r2SCAN predicts that the tetragonal LiSc(100) surface in P4/nmm, No. 129 (8.0 Å thick) has a density of states within about 0.2 eV of the Fermi level of 1.124 states/eV per atom.
LDA predicts that a neutral vacancy on the O sublattice in β-manganese dioxide in P42/mnm, No. 136 (in the manganese-rich limit, using a cell of 24 atoms) (remark: doubtful: it includes the strain energy of another functional's geometry) has a defect formation energy of 0.41 eV.
SevenNet-0 (machine-learned potential) gives the rhombohedral AgCoSi4(11-20) surface in R-3m, No. 166 (5.7 Å thick) a surface energy of 0.80 J/m².
PET-MAD-S 1.6 (machine-learned potential) predicts that tetragonal Al5As8GaIn2 in I-4m2, No. 119 has a volume of 24.2 Å³ per atom.
r2SCAN gives the (110) surface of Pt in Fm-3m (7.0 Å film) a work function of 5.02 eV. In the lab, it shows a work function of 5.84 eV (single crystal, (110) face, field emission).
PBE0 gives a neutral interstitial F atom in trigonal Al2InN3 in P3m1, No. 156 (36-atom simulation cell) (remark: doubtful) a net spin moment of the cell of 0.000 μB and a largest spin moment on one atom of 0.009 μB.
PBEsol predicts that the orthorhombic titanium monosilicide(100) surface in Cmmm, No. 65 (9.0 Å thick) (remark: doubtful: it includes the strain energy of another functional's geometry) has a surface energy of 1.75 J/m².
PBE gives neutral antisite Ca on the Y sublattice in cubic CaNa3Se4Y in P-43m, No. 215 (36 atoms per supercell, pure elements as reference) a defect formation energy of 1.52 eV.
PBE0@PBE gives an ultrathin sheet of 2H-tin disulfide (2-layer) a theoretical band gap of 3.00 eV. When SnS2 (P-3m1) is measured, the band gap is 2.27 eV (monolayer).
HSE06@PBE predicts that the alpha-lithium gallate(11-20) surface in R-3m, No. 166 (5.8 Å thick) has an electron affinity of 2.96 eV.
LDA gives monoclinic MgPb4S2Se4Sn in P2/m, No. 10 a volume of 25.7 Å³ per atom.
PBEsol predicts that a neutral interstitial H atom in orthorhombic KO3Ti in Pmm2, No. 25 (30-atom simulation cell) has a largest shift of a host atom of 0.498 Å.
r2SCAN predicts that the monoclinic Al6NbTa(010) surface in C2/m, No. 12 (5.7 Å thick) has a surface energy of 2.18 J/m².
HSE06 predicts that substitutional Fe on the Zn site in wurtzite zinc sulfide (25% Fe doping) has a theoretical widest gap near the Fermi level of 0.464 eV, a theoretical gap between filled and empty levels of 0.000 eV, a net spin moment of the cell of 4 μB and a largest spin moment on one atom of 3.576 μB. Experiment gives undoped ZnS (2H, P63mc) a band gap of 3.91 eV (2 K, gap at Gamma).
LDA gives the (100) surface of CdZn4S5 in I-4m2 (5.9 Å film) an ionization potential of 6.07 eV.
PW91 gives the (110) surface of CuAl4 in Immm (9.0 Å film) a work function of 3.95 eV.
PBEsol gives a neutral vacancy on the Ca sublattice in rhombohedral calcium nitride bromide in R-3m, No. 166 (biaxial ε∥ = +2.25%, (0001) plane in the ordered lattice's basis, cell size 28 atoms) a net spin moment of the cell of 2 μB and a largest spin moment on one atom of 0.473 μB.
PBEsol+D3(BJ) predicts that the (11-20) surface of Si2CGe in P3m1 (5.2 Å film) (remark: doubtful: it includes the strain energy of another functional's geometry) has a surface energy of 1.04 J/m².
rSCAN predicts that claudetite (As2O3) in P21/c (remark: doubtful: it includes the strain energy of another functional's geometry) has an energy of formation of -1.30 eV per atom. In experiments on As2O3 (P21/c), the formation enthalpy is -156.16 kcal/mol (claudetite, 298 K).
PET-OMAD-S (machine-learned potential) predicts that substitutional Bi on the Se site in orthorhombic palladium diselenide in Pbca, No. 61 (1-in-16 replacement) (remark: doubtful: it includes the strain energy of another functional's geometry) has a substitution energy of -0.09 eV.
rigid-ion Morse (force field) predicts that the orthorhombic GeO4Sn(010) surface in P21212, No. 18 (7.7 Å thick) has a surface energy of 1.83 J/m².
PBE gives Hg substituting for In (next to 3 As and 1 P) in In5P2As3 in Cm (1 in 15) a substitution energy of 1.22 eV.
r2SCAN predicts that Co substituting for Ni (site 2 of 5) in MnFe3Ni12 in P4/mmm (8.33% Co) has a density of states within about 0.4 eV of the Fermi level of 0.569 states/eV per atom, a spin polarisation near the Fermi level of -46.51 %, a net spin moment of the cell of 21.96 μB and a largest spin moment on one atom of 3.368 μB.
r2SCAN predicts that the (010) surface of Y2Re2AlSb in Amm2 (8.4 Å film) has a work function of 4.06 eV.